{"formula": "In3Al", "sg": "I4/mmm", "xc": "GGA-PBEsol", "theoretical density [g/cm³]": 6.624, "average nearest-neighbor distance [angstrom]": 3.149, "cell parameter a [angstrom]": 4.736, "lattice constant c [angstrom]": 8.303, "In-site bond length averaged over the 12 nearest neighbours [angstrom]": 3.216}
{"formula": "MnRu intermetallic", "sg": "No. 38", "xc": "GGA-PBEsol", "theoretical density [g/cm³]": 10.83, "average nearest-neighbor distance [angstrom]": 2.525, "cell parameter a [angstrom]": 4.051, "b lattice parameter [angstrom]": 2.612, "lattice constant c [angstrom]": 4.522, "Ru-site bond length averaged over the 12 nearest neighbours [angstrom]": 2.568}
{"formula": "SnScSbS₄", "sg": "No. 119", "xc": "GGA-PBE", "theoretical density [g/cm³]": 4.111, "average nearest-neighbor distance [angstrom]": 2.654, "cell parameter a [angstrom]": 5.502, "lattice constant c [angstrom]": 11.04, "Sc-site bond length averaged over the 6 nearest neighbours [angstrom]": 2.693}
{"formula": "yttrium indium carbide (Y₃InC)", "sg": "No. 221", "case": "-2.4% (110) biaxial strain", "xc": "r²SCAN", "theoretical density [g/cm³]": 5.703, "average nearest-neighbor distance [angstrom]": 2.616, "shortest In–neighbor distance in the first coordination shell [angstrom]": 3.395, "d_max from In to its first coordination shell [angstrom]": 3.516, "strain perpendicular to the (110) plane [%]": 1.079}